monoclinic HoBiBr6 [C2]; r2SCAN+rVV10; hole density of states mass: 4.7 m_e; effective density of valence states at 300 K: 2.6e+20 per cm³; distance to the next valence band: 0.19 eV